DFT results

When SiH₃Br* dissociation to SiH₃* + Br* at the (110) surface of molybdenum is calculated with harmonic transition-state theory on r2SCAN+rVV10//rev-vdW-DF2 (remark: the same calculation in rev-vdW-DF2 missed its lab check on barriers; the path may rise further; it probably has a faster way to split; only an estimate, as no saddle converged), the log10 k_fwd (s⁻¹) at 200 °C is 10.2, the log10 k_fwd (s⁻¹) at 300 °C is 10.6, the log10 k_fwd (s⁻¹) at 400 °C is 10.9 and the log10 of the reverse rate constant in s⁻¹ at 300 °C, per site at unit coverages is -0.4. When the carbon-depositing step CH₃C(C)NH* → CH₃CNH* + C* on the (111) face of platinum is calculated with harmonic transition-state theory on r2SCAN+rVV10//rev-vdW-DF2 (remark: the same calculation in rev-vdW-DF2 missed its lab check on barriers), the log10 k_fwd (s⁻¹) at 200 °C is 3.6, the log10 k_fwd (s⁻¹) at 300 °C is 5.3, the log10 k_fwd (s⁻¹) at 400 °C is 6.4 and the log10 of the reverse rate constant in s⁻¹ at 300 °C, per site at unit coverages is 1.8. We ran harmonic transition-state theory on optB88-vdW//rev-vdW-DF2 on the reaction CH3OH* → CH3* + OH* on Ru(0001) precovered with 2.0 CH2CHCHCH2 per nm² (1.02 nm² cell) (remark: the same calculation in rev-vdW-DF2 missed its lab check on clean surfaces' barriers; a structure isn't fully relaxed; a lower path, on which other bonds change too, may exist) and found that its log10 k_fwd (s⁻¹) at 200 °C is 3.2, its log10 k_fwd (s⁻¹) at 300 °C is 5.3, its log10 k_fwd (s⁻¹) at 400 °C is 6.8, its log10 of the reverse rate constant in s⁻¹ at 300 °C, per site at unit coverages is -2.2 and its log10 of the reactive uptake coefficient at 300 °C, excluding site blocking by the layer is -6.0. We ran harmonic transition-state theory on r2SCAN+rVV10//rev-vdW-DF2 on IrF₅* dissociation to IrF₄* + F* at the (100) surface of iridium (remark: the same calculation in rev-vdW-DF2 missed its lab check on barriers) and found that its log10 k_fwd (s⁻¹) at 200 °C is 7.0, its log10 k_fwd (s⁻¹) at 300 °C is 8.1, its log10 k_fwd (s⁻¹) at 400 °C is 8.9 and its log10 of the reverse rate constant in s⁻¹ at 300 °C, per site at unit coverages is 3.7. We ran harmonic transition-state theory on rev-vdW-DF2 on the splitting of adsorbed Rh(acac)(CO)₂ into Rh(CH₃C(O)CHC(CH₂)O)(CO)₂* and H* on Rh(111) with a preadsorbed Al density of 11.4 per nm² (1.57 nm² cell, acac: acetylacetonate) (remark: this method missed its lab check on clean surfaces' barriers; the surface itself rearranges; a bond is so stretched that an adsorbate may be little more than its pieces; it may split as it lands; the layer has a lower arrangement that the search missed; the search may have missed a lower arrangement of the layer; may be too fast, as any rise to the separated fragments isn't counted; further bonds break past the saddle) and found that its log10 k_fwd (s⁻¹) at 200 °C is 0.9, its log10 k_fwd (s⁻¹) at 300 °C is 3.1 and its log10 k_fwd (s⁻¹) at 400 °C is 4.6. We ran harmonic transition-state theory on optB88-vdW//rev-vdW-DF2 on the reaction Al(CH3CH(CH2)CH3)* + H* → Al* + CH3CH(CH3)CH3* on Al-terminated D023-ZrAl3(110) (remark: the same calculation in rev-vdW-DF2 missed its lab check on barriers) and found that its log10 of the forward rate constant in site⁻¹ s⁻¹ at 200 °C and unit coverages is -6.9, its log10 of the forward rate constant in site⁻¹ s⁻¹ at 300 °C and unit coverages is -3.4, its log10 of the forward rate constant in site⁻¹ s⁻¹ at 400 °C and unit coverages is -0.9 and its log10 of the reverse rate constant in s⁻¹ at 300 °C, per site at unit coverages is -4.7. We ran harmonic transition-state theory on optB88-vdW//rev-vdW-DF2 on H loss from cyclo[C(CH₂CH₃)(SiH₂)CHCHCHCH]* to the surface, giving cyclo[C(CH₂CH₃)(SiH)CHCHCHCH]* + H*, on Co/Si-terminated CoSi₂(110) (remark: the same calculation in rev-vdW-DF2 missed its lab check on barriers; no saddle was found on the path) and found that its log10 k_fwd (s⁻¹) at 200 °C is 12.0, its log10 k_fwd (s⁻¹) at 300 °C is 12.4, its log10 k_fwd (s⁻¹) at 400 °C is 12.6 and its log10 of the reverse rate constant in s⁻¹ at 300 °C, per site at unit coverages is 12.6. We ran harmonic transition-state theory on rev-vdW-DF2 on the decomposition of adsorbed CH₃OH to adsorbed CH₃O and adsorbed H on silicon-terminated HfSi(210) (indexed with b < c < a) (remark: this method missed its lab check on barriers) and found that its log10 k_fwd (s⁻¹) at 200 °C is 8.9, its log10 k_fwd (s⁻¹) at 300 °C is 9.6, its log10 k_fwd (s⁻¹) at 400 °C is 10.1, its log10 of the reverse rate constant in s⁻¹ at 300 °C, per site at unit coverages is 2.7 and its log10 of the reactive sticking coefficient at 300 °C is 0.0. When the step in which adsorbed RuF₅ and adsorbed AlCl₂ react to give adsorbed RuF₄ and adsorbed AlCl₂F on Al/Ru-terminated RuAl(110) is calculated with harmonic transition-state theory on rev-vdW-DF2 (remark: this method missed its lab check on barriers), the log10 of the forward rate constant in site⁻¹ s⁻¹ at 200 °C and unit coverages is 8.3, the log10 of the forward rate constant in site⁻¹ s⁻¹ at 300 °C and unit coverages is 8.9, the log10 of the forward rate constant in site⁻¹ s⁻¹ at 400 °C and unit coverages is 9.4 and the log10 of the reverse rate constant in s⁻¹ at 300 °C, per site at unit coverages is -5.6. We ran harmonic transition-state theory on rev-vdW-DF2 on the elementary step *NO → *N + *O on the Al-terminated (100) surface of NiAl (remark: this method missed its lab check on barriers) and found that its log10 k_fwd (s⁻¹) at 200 °C is 12.8, its log10 k_fwd (s⁻¹) at 300 °C is 12.8, its log10 k_fwd (s⁻¹) at 400 °C is 12.9 and its log10 of the reverse rate constant in s⁻¹ at 300 °C, per site at unit coverages is -11.2. We ran harmonic transition-state theory on RPBE//rev-vdW-DF2 on the reaction SiH3CH3* → SiH2CH3* + H* on Si-terminated MnP-type RhSi(011) (axes b < a < c) precovered with 8.8 CH3 per nm² (surface cell area 1.58 nm²) (remark: the layer rearranges into a lower form than its reference; the layer has a lower arrangement that the search missed; the barrier may be too high, as the path starts above the reactants' lowest state; counts from the reactant's rearranged layer; the top may be too high, as its layer is in a higher form than the reactant's; the search may have missed a lower arrangement of the layer; the reactant is unbound in this method, so this means little) and found that its log10 k_fwd (s⁻¹) at 200 °C is -13.5, its log10 k_fwd (s⁻¹) at 300 °C is -9.4 and its log10 k_fwd (s⁻¹) at 400 °C is -6.6. We ran harmonic transition-state theory on RPBE//rev-vdW-DF2 on the reaction CuH* + H* → Cu* + H2* on Al/Cu-terminated η2-CuAl(001) (axes b < c < a) (remark: the saddle is only one stage's, and another may be higher; a lower minimum lies just before the saddle; DFT didn't follow the whole path) and found that its log10 of the forward rate constant in site⁻¹ s⁻¹ at 200 °C and unit coverages is 4.0, its log10 of the forward rate constant in site⁻¹ s⁻¹ at 300 °C and unit coverages is 5.6 and its log10 of the forward rate constant in site⁻¹ s⁻¹ at 400 °C and unit coverages is 6.8. We ran harmonic transition-state theory on rev-vdW-DF2 on the reaction Al(CH3)2Cl* → Al(CH3)2* + Cl* on Al/Sc-terminated Al3Sc(111) precovered with 3.0 (Cp) per nm² (2.03 nm² cell) (remark: this method missed its lab check on clean surfaces' barriers; the surface itself rearranges; the saddle has no imaginary mode on a rigid slab; may include a further rebuilding of the surface; may be too fast, as any rise to the separated fragments isn't counted) and found that its log10 k_fwd (s⁻¹) at 200 °C is 9.0, its log10 k_fwd (s⁻¹) at 300 °C is 9.6 and its log10 k_fwd (s⁻¹) at 400 °C is 10.0. When CH₂NC* → CH₂* + CN* on Si-terminated Mo₅Si₃(110) is calculated with harmonic transition-state theory on rev-vdW-DF2 (remark: this method missed its lab check on barriers), the log10 k_fwd (s⁻¹) at 200 °C is 0.2, the log10 k_fwd (s⁻¹) at 300 °C is 2.3, the log10 k_fwd (s⁻¹) at 400 °C is 3.8 and the log10 of the reverse rate constant in s⁻¹ at 300 °C, per site at unit coverages is -1.4. When the reaction Ti(CH3)Cl3* + Si* → Ti(CH3)Cl2* + SiCl* on Si-terminated C54-TiSi2(111) precovered with 8.8 Si per nm² (surface cell area 1.36 nm²) is calculated with harmonic transition-state theory on optB88-vdW//rev-vdW-DF2 (remark: the same calculation in rev-vdW-DF2 missed its lab check on clean surfaces' barriers; the barrier may be too low, as DFT didn't follow the whole path; DFT didn't follow the whole path; may be too fast, as any rise to the separated fragments isn't counted), the log10 of the forward rate constant in site⁻¹ s⁻¹ at 200 °C and unit coverages is 8.7, the log10 of the forward rate constant in site⁻¹ s⁻¹ at 300 °C and unit coverages is 9.3 and the log10 of the forward rate constant in site⁻¹ s⁻¹ at 400 °C and unit coverages is 9.8. When the splitting of surface-bound CH₃CCH₂ into surface-bound CH₂CCH₂ and one hydrogen adatom on the molybdenum/silicon-terminated (110) face of tetragonal MoSi₂ is calculated with harmonic transition-state theory on RPBE//rev-vdW-DF2, the log10 k_fwd (s⁻¹) at 200 °C is 10.9, the log10 k_fwd (s⁻¹) at 300 °C is 11.3, the log10 k_fwd (s⁻¹) at 400 °C is 11.6 and the log10 of the reverse rate constant in s⁻¹ at 300 °C, per site at unit coverages is 10.4.